{"compound": "intermediate of the gas-phase ligand exchange TiHCpCl2 + BH3 → TiH2CpCl + BH2Cl", "system": "S = 0, new bonds formed and old bonds not yet broken", "method": "ωB97X-D3(BJ)", "entropy at 298 K and 1 bar relative to the separated reactants [J/(mol K)]": -160.2, "Ti-B distance (additional bond between the two reactants) [Å]": 2.24, "Ti-B Mayer bond order (additional bond between the two reactants)": 0.41, "Ti-H distance (additional bond between the two reactants) [Å]": 2.05, "Ti-H Mayer bond order (additional bond between the two reactants)": 0.21, "total Hirshfeld charge on the first reactant's atoms [e]": 0.13}
{"compound": "post-reaction complex of the abstraction In(CH3)3 + NH2 → In(CH2)(CH3)2 + NH3 in the gas phase", "system": "in the doublet electronic state", "method": "ωB97X-D3(BJ)", "entropy at 298 K and 1 bar relative to the separated reactants [J/(mol K)]": -131.7, "In-N distance (additional bond between the two reactants) [Å]": 2.42, "In-N Mayer bond order (additional bond between the two reactants)": 0.24, "total Hirshfeld charge on the first reactant's atoms [e]": -0.08, "net spin population on the first reactant's atoms": 0.99}
{"compound": "reactant-side complex (gas-phase oxidative addition, PtCl2(CO) + HF → PtHCl2F(CO))", "system": "spin multiplicity 1", "method": "ωB97X-D3(BJ)", "entropy at 298 K and 1 bar relative to the separated reactants [J/(mol K)]": -137.4, "Cl-H distance (additional bond between the two reactants) [Å]": 2.08, "Cl-H Mayer bond order (additional bond between the two reactants)": 0.15, "total Hirshfeld charge on the first reactant's atoms [e]": -0.09}
{"compound": "an intermediate of the gas-phase ligand exchange B(CH2CH3)2(CH3) + Zn(C2H5)2 → B(CH2CH3)3 + Zn(C2H5)(CH3)", "system": "singlet, with both the old and the new bonds", "method": "ωB97X-D3(BJ)", "entropy at 298 K and 1 bar relative to the separated reactants [J/(mol K)]": -212.6, "B-Zn distance (additional bond between the two reactants) [Å]": 2.13, "B-Zn Mayer bond order (additional bond between the two reactants)": 0.16, "H-Zn distance (additional bond between the two reactants) [Å]": 2.07, "H-Zn Mayer bond order (additional bond between the two reactants)": 0.14, "C-Zn distance (additional bond between the two reactants) [Å]": 2.34}
{"compound": "product complex of the gas-phase abstraction Cu(hfac)(cod) + OH → Cu(cyclo[CH2CH2CHCHCH2CHCHCH])(hfac) + H2O", "system": "doublet; cod: 1,5-cyclooctadiene, hfac: hexafluoroacetylacetonate", "method": "ωB97X-D3(BJ)", "entropy at 298 K and 1 bar relative to the separated reactants [J/(mol K)]": -117.1, "total Hirshfeld charge on the first reactant's atoms [e]": 0.17, "net spin population on the first reactant's atoms": 1.00}
{"compound": "pre-reactive complex of (CH3)3CNH2 and Co(acac)2 on the gas-phase protolysis path eliminating acacH to give Co((CH3)3CNH)(acac)", "system": "quartet; Hacac: acetylacetone (enol), acac: acetylacetonate", "method": "ωB97X-D3(BJ)", "entropy at 298 K and 1 bar relative to the separated reactants [J/(mol K)]": -162.0, "total Hirshfeld charge on the first reactant's atoms [e]": -0.23, "net spin population on the first reactant's atoms": 2.94}
{"compound": "post-reaction complex of the abstraction Ga(C2H5)3 + NH2 → Ga(CH3CH)(C2H5)2 + NH3 in the gas phase", "system": "in the doublet electronic state", "method": "ωB97X-D3(BJ)", "entropy at 298 K and 1 bar relative to the separated reactants [J/(mol K)]": -115.6, "Ga-N distance (additional bond between the two reactants) [Å]": 2.20, "Ga-N Mayer bond order (additional bond between the two reactants)": 0.36, "total Hirshfeld charge on the first reactant's atoms [e]": -0.11, "net spin population on the first reactant's atoms": 0.98}
{"compound": "the reactant complex of the gas-phase protolysis CoCl2 + HCOOH → Co(HCOO)Cl + HCl", "system": "quartet", "method": "ωB97X-D3(BJ)", "entropy at 298 K and 1 bar relative to the separated reactants [J/(mol K)]": -135.1, "total Hirshfeld charge on the first reactant's atoms [e]": -0.15, "net spin population on the first reactant's atoms": 2.94}
{"compound": "product-side complex on the gas-phase ligand-exchange pathway from WO2Cl2 + GeH4 to WH(O)2Cl + GeH3Cl", "system": "spin multiplicity 1", "method": "ωB97X-D3(BJ)", "entropy at 298 K and 1 bar relative to the separated reactants [J/(mol K)]": -127.0, "total Hirshfeld charge on the first reactant's atoms [e]": -0.17}
{"compound": "reactant-complex minimum on the gas-phase potential energy surface for the silylation CoCl2 + SiH2Cl2 → Co(SiHCl2)Cl + HCl", "system": "on the quartet potential energy surface", "method": "ωB97X-D3(BJ)", "entropy at 298 K and 1 bar relative to the separated reactants [J/(mol K)]": -133.3, "Co-Cl distance (additional bond between the two reactants) [Å]": 2.45, "Co-Cl Mayer bond order (additional bond between the two reactants)": 0.38, "total Hirshfeld charge on the first reactant's atoms [e]": -0.16, "net spin population on the first reactant's atoms": 2.94}
{"compound": "intermediate of the gas-phase ligand exchange Ta(N(CH3)2)5 + Al(CH3)3 → Ta(N(CH3)2)4(CH3) + Al(N(CH3)2)(CH3)2", "system": "S = 0, new bonds formed and old bonds not yet broken", "method": "ωB97X-D3(BJ)", "entropy at 298 K and 1 bar relative to the separated reactants [J/(mol K)]": -239.6, "total Hirshfeld charge on the first reactant's atoms [e]": 0.19}
{"compound": "product-side complex on the gas-phase ligand-exchange pathway from ReF6 + TiCl4 to ReClF5 + TiCl3F", "system": "in the doublet electronic state", "method": "ωB97X-D3(BJ)", "entropy at 298 K and 1 bar relative to the separated reactants [J/(mol K)]": -130.6, "total Hirshfeld charge on the first reactant's atoms [e]": -0.08, "net spin population on the first reactant's atoms": 0.91}
{"compound": "association complex formed by AlF3 and SiCl(CH3)3 in the gas phase before they exchange ligands to yield AlClF2 and SiF(CH3)3", "system": "spin multiplicity 1", "method": "ωB97X-D3(BJ)", "entropy at 298 K and 1 bar relative to the separated reactants [J/(mol K)]": -144.5, "total Hirshfeld charge on the first reactant's atoms [e]": -0.35}
{"compound": "association complex formed by TiHF3 and AlH3 in the gas phase before they exchange ligands to yield TiH2F2 and AlH2F", "system": "spin multiplicity 1", "method": "ωB97X-D3(BJ)", "entropy at 298 K and 1 bar relative to the separated reactants [J/(mol K)]": -135.5, "Ti-Al distance (additional bond between the two reactants) [Å]": 2.78, "Ti-Al Mayer bond order (additional bond between the two reactants)": 0.44, "H-Al distance (additional bond between the two reactants) [Å]": 1.69, "H-Al Mayer bond order (additional bond between the two reactants)": 0.51, "total Hirshfeld charge on the first reactant's atoms [e]": -0.03}
{"compound": "reactant complex of the gas-phase addition MoO2(acac)2 + CH3OH → MoO(CH3O)(acac)2(OH)", "system": "singlet; acac: acetylacetonate", "method": "ωB97X-D3(BJ)", "entropy at 298 K and 1 bar relative to the separated reactants [J/(mol K)]": -148.4, "total Hirshfeld charge on the first reactant's atoms [e]": 0.06}
{"compound": "reactant complex of the gas-phase abstraction Co(Me-amd)2 + H → Co(CH3NC(CH3)NCH2)(Me-amd) + H2", "system": "triplet; Me-amd: N,N'-dimethylacetamidinate", "method": "ωB97X-D3(BJ)", "entropy at 298 K and 1 bar relative to the separated reactants [J/(mol K)]": -106.4, "Co-H distance (additional bond between the two reactants) [Å]": 1.49, "Co-H Mayer bond order (additional bond between the two reactants)": 0.89, "total Hirshfeld charge on the first reactant's atoms [e]": 0.07, "net spin population on the first reactant's atoms": 2.10}